Computed values

Q: What does r²SCAN+rVV10 give for Cs₃Pb₂US₆ in C2/m?
A: The magnetic moment is 0.08 Bohr magnetons per atom.